Computed values

Q: What does PBE give for the (001) surface of PdNiSi2 in P21/m (11.8 Å film)?
A: The surface energy per unit area is 1.6 J/m^2.

Q: What does rSCAN give for monoclinic ordered W0.5Mo0.5Si2 (010) in No. 11 (9.0-Å-thick slab) (remark: doubtful: it includes the strain energy of another functional's geometry)?
A: The surface energy per unit area is 2.3 J/m^2.